DFT results

crystal & space group & case & theory & remark & result \\
\hline
the reaction SiH* → H* + Si* on Mo(111) & - & - & r²SCAN+rVV10//rev-vdW-DF2 & not checked against measurements & ΔE_rxn (species adsorbed separately) -0.50 eV \\
wurtzite CoO(0001) with 5.7 bridging OH per nm² (a model of cobalt's native oxide) & - & H2O adsorbed on a full inhibitor layer of aniline (bound by aniline + OH* → C6H6N* + H2O; 3.6 per nm²), 1.40 nm² cell, gas at 10 Pa & transition-state theory on HSE06-D3(BJ)//r²SCAN+rVV10 & r2SCAN+rVV10 missed its lab check on layers' densities and losses; includes a rearrangement of the surface & log10 of the equilibrium fractional coverage of the molecular (non-dissociated) precursor state at 250 °C, ignoring its reactions -4.4 \\
diffusion of the Ru self-interstitial in bulk RuAl & - & - & RPBE & the same calculation in r2SCAN missed its lab check & migration barrier Em 0.06 eV \\
N_O in a-InGaZnO4 & - & O site originally coordinated by Ga (1.91 Å) and three In (2.14, 2.26 and 2.33 Å) & HSE06 (relaxed in HSE06) & a learned potential made the glass; not checked against measurements, and a related check on crystals missed; one site in one model & (+/0) defect level below the bottom of the conduction band 1.39 eV; (0/-) defect level below the bottom of the conduction band 0.95 eV; (+/-) defect level above the top of the valence band 1.35 eV; (+/0) defect level above the top of the valence band 1.13 eV; (0/-) defect level above the top of the valence band 1.57 eV \\
Al3Nb & I4/mmm & Al-site vacancy (VAl), Wyckoff site of multiplicity 2 (4/mmm) in the D022-ordered structure & r²SCAN + dilute-defect thermodynamics with r²SCAN vibrations & this method missed its lab check on diffusion in compounds & log10 ceq (per lattice site) at 400 °C, stoichiometric composition -15.3; log10 of the equilibrium defect site fraction (per lattice site) at 400 °C, 0.2 at.% Al excess -18.9; log10 of the equilibrium defect site fraction (per lattice site) at 400 °C, 0.2 at.% Nb excess -12.6 \\
wurtzite ZnO & P63mc & Mg–In defect pair (MgZn–InZn), charge +1, atom: Mg with 4 O at 1.94 to 1.99 Å, part of the defect & r²SCAN ΔSCF & such values missed their lab check, which had only other elements; the frozen core may make Mg's shifts 10 to 20% too large & Mg 2p XPS chemical shift vs. Mg on the Zn site (q = 0) 0.50 eV; initial-state Mg 2p binding-energy shift with respect to the Mg_Zn defect with charge 0 0.51 eV; core-hole screening contribution to the Mg 2p binding-energy shift with respect to substitutional Mg_Zn with charge 0 -0.01 eV \\
SiCl4/C54-TiSi2(111) (Si-terminated) & - & - & rev-vdW-DF2 & - & change in zero-point energy upon adsorption 0.02 eV; adsorbate net charge from Bader charge analysis -0.05 e; ΔΦ_ads at an area of 1.36 nm² per adsorbate -0.07 eV; top harmonic vibrational frequency of the adsorbed species 593 cm^-1 \\
neutral Zr atom interacting with a neutral Pb atom in vacuum & - & pair energy minus the sum of the isolated-atom energies, lowest state found & scalar-relativistic r²SCAN & not checked against measurements & interaction energy at a separation of 0.8 Å 741.3 eV; interaction energy at a separation of 0.9 Å 456.0 eV; interaction energy at a separation of 1 Å 289.5 eV \\
Pt(CO)2⁺ + PH3 + 2e⁻ channel in electron ionization of gas-phase Pt(CO)2(PH3) & - & - & B2GP-PLYP-D3(BJ)//ωB97X-D3(BJ) & not checked against measurements & reaction threshold energy from thermochemistry at 0 K 10.16 eV \\
amorphous Ga-Zn oxide (Ga:Zn = 1:2) & - & Zn atom (bonded to 4 O; 2.37 Å from the defect) at interstitial H (charge -1; as a hydroxyl; nearest metals Zn at 2.4 Å, Ga at 2.4 Å, Zn at 2.4 Å, Zn at 2.7 Å and Zn at 2.7 Å) & r2SCAN & such values missed their lab check; a learned potential made the glass; metals trap two of the electrons, and in HSE06 such forms are almost never as stable as charge +1 & C_Q(⁶⁷Zn) 33.1 MHz; ηQ 0.78 \\
aluminum-doped ZrO2 in the polar Pca2_1 phase, Al on 6.25% of cation sites with compensating V_O on 1.56% of O sites & - & (001) layer biaxially strained by -1%, one Zr30Al2O63 quasirandom cell, no configurational averaging & PBEsol & not checked against measurements & orientationally averaged static dielectric constant, clamped cell 29.4; film k value (static, out-of-plane, fixed strain) 37.9; tr(ε∞)/3 5.40; clamped static relative permittivity along a (long axis) 22.2; low-frequency dielectric constant along [010], clamped cell 28.1; static dielectric constant along the polar c axis at fixed strain 37.9 \\
cubic Y2O3 & Ia-3 & Y-site Na (NaY), substitutional 8a site bonded to 6 O, mean bond length at the site 2.28 Å, atoms exchanged with the pure elemental phases & HSE06 & a hybrid suits this metal reservoir poorly; not checked against measurements & ΔHf (EF = E_VBM + Eg/2) 6.54 eV; thermodynamically stable charge state at EF = E_VBM + Eg/2 -2 e; E_form at the VBM (q = -1) 11.08 eV; E_form at the VBM (q = -2) 12.19 eV \\